Simulation summary

r²SCAN+rVV10 run on RbFeAs [P4/nmm] finished: volume per atom = 24.2 A^3/atom